Within HSE06, on the structure from r2SCAN+U, MgMnTi2O6 (space group R3) is found to have an electronic permittivity of 4.62.
monoclinic Gd1 O8 Tl1 W2 (space group C2/c) was studied in HSE06, on the structure from r2SCAN+U, where its electronic permittivity equals 4.48.
tetragonal TlInTe2 was studied in r2SCAN, where its electronic permittivity equals 10.58, its lowest optical vibration at Γ equals 15 cm⁻¹ and its highest vibration at Γ, with the longitudinal shift equals 186 cm⁻¹.
monoclinic Ba1 Pd2 S4 (space group P2_1/m) was studied in r2SCANh, where its electronic permittivity equals 8.03, its lowest optical vibration at Γ equals 59 cm⁻¹ and its highest vibration at Γ, with the longitudinal shift equals 495 cm⁻¹.
Within HSE06+D3, rhombohedral Na1 Sb1 Te2 (space group R-3m) is found to have an electronic permittivity of 14.42, a lowest optical vibration at Γ of 71 cm⁻¹ and a highest vibration at Γ, with the longitudinal shift of 198 cm⁻¹.
orthorhombic Bi2 O5 Si1 (space group Cmc2_1) was studied in PBE0, where its electronic permittivity equals 4.28, its lowest optical vibration at Γ equals 54 cm⁻¹ and its highest vibration at Γ, with the longitudinal shift equals 1081 cm⁻¹.
tetragonal Ga4 Ge1 Sb2 Te1 (space group I-42m) was studied in r2SCAN, where its electronic permittivity equals 14.84, its lowest optical vibration at Γ equals 60 cm⁻¹, its highest vibration at Γ, with the longitudinal shift equals 274 cm⁻¹ and its polar coupling factor 1/ε∞ − 1/ε0 equals 0.00804.
Sc2MoO6 (space group P42/mnm) was studied in PBE0, where its electronic permittivity equals 4.97, its lowest optical vibration at Γ equals -33 cm⁻¹ and its highest vibration at Γ, with the longitudinal shift equals 858 cm⁻¹.
Cu2CdSiSe4 (space group I-42m) was studied in r2SCANh, where its electronic permittivity equals 7.40, its lowest optical vibration at Γ equals 48 cm⁻¹ and its highest vibration at Γ, with the longitudinal shift equals 435 cm⁻¹.
monoclinic AlNbO4 (space group C2/m) was studied in HSE06, where its electronic permittivity equals 3.70, its lowest optical vibration at Γ equals 125 cm⁻¹ and its highest vibration at Γ, with the longitudinal shift equals 1065 cm⁻¹.
orthorhombic Ba3 O4 Zn1 (space group Pnma) was studied in r2SCANh, where its electronic permittivity equals 4.04, its lowest optical vibration at Γ equals 22 cm⁻¹ and its highest vibration at Γ, with the longitudinal shift equals 554 cm⁻¹.
calcite-type AlBO3 (space group R-3c) was studied in r2SCAN0, where its electronic permittivity equals 2.91, its lowest optical vibration at Γ equals 331 cm⁻¹ and its highest vibration at Γ, with the longitudinal shift equals 1497 cm⁻¹.
Within r2SCANh, hexagonal Ba1 Ga2 O4 (space group P6_3) is found to have an electronic permittivity of 3.12, a lowest optical vibration at Γ of 57 cm⁻¹ and a highest vibration at Γ, with the longitudinal shift of 819 cm⁻¹.
Within r2SCANh, russellite Bi2WO6 is found to have an electronic permittivity of 5.37, a lowest optical vibration at Γ of 36 cm⁻¹ and a highest vibration at Γ, with the longitudinal shift of 1007 cm⁻¹.
Within r2SCAN, monoclinic O8 Pb2 Ti3 (space group C2/m) is found to have an electronic permittivity of 5.72.
orthorhombic Al1 O6 Y3 (space group Cmc2_1) was studied in r2SCAN, where its electronic permittivity equals 3.68, its lowest optical vibration at Γ equals 100 cm⁻¹, its highest vibration at Γ, with the longitudinal shift equals 801 cm⁻¹, its lowest polar vibration equals 144 cm⁻¹ and its static birefringence equals 0.12.